Calculations on SbGa3Al2N6 in #8 with r²SCAN+D3(BJ) yield a computed band gap of 0.46 eV. With SevenNet-l3i5 (machine-learned potential), we obtain for In2AsSb in P-4m2 (at 3 GPa) (remark: without LO-TO splitting) a top optical phonon of 197 cm⁻¹. With PET-OMAD-S+D3(BJ) (machine-learned potential), we obtain for ordered WS0.75Se1.25 in #156 (P3m1 chemical order, 30% hetero-pairs) an energy of formation of -0.74 eV per atom. Calculations on Ag2Sb in #166 with PBE yield a density of states within about 0.2 eV of the Fermi level of 0.291 states/eV per atom and a mean Fermi velocity of 11.14 10⁵ m/s.